Calculated properties

At the r2SCAN+rVV10 level, chalcopyrite copper aluminum disulfide shows a ρ_calc of 3.53 g/cm3, a formation energy ΔEcp relative to the most competing phases of -53 meV atom⁻¹ and a cohesive energy of 4.48 eV per atom. Experimentally, it has a density of 3.47 g/cm³ (chalcopyrite). According to r²SCAN, Cs2Cu2SnO4 (C2/c, no. 15) has a volume of 23.6 A^3/atom. At the r²SCAN level, a (11-21) slab of NaBe6Sc4Si12O36 (P6/m, no. 175) shows an E_surf of 1.34 J/m². According to r²SCAN, NiRu3Os6Cu6Zn2H2 (P3m1, no. 156) has a volume of 12.0 A^3/atom.